Task: estimate the GGA-PBEsol result for the (100) face of Sc<sub>2</sub>MnRh<sub>3</sub> [Cmmm] (t<sub>film</sub> = 6.5 Å).
Answer: work function Φ 4.29 eV

Task: estimate the HISS result for the (100) face of MoSi2-type Au<sub>2</sub>Al (t<sub>film</sub> = 11.7 Å).
Answer: work function Φ 4.58 eV

Task: estimate the GGA-PBEsol result for the (010) face of Ca<sub>2</sub>In [Pnma] (t<sub>film</sub> = 8.0 Å).
Answer: work function Φ 3.26 eV

Q: What does BLYP give for the (100) face of Zr<sub>4</sub>NbN<sub>4</sub> [I4/m] (t<sub>film</sub> = 14.1 Å)?
A: The work function Φ is 2.35 eV.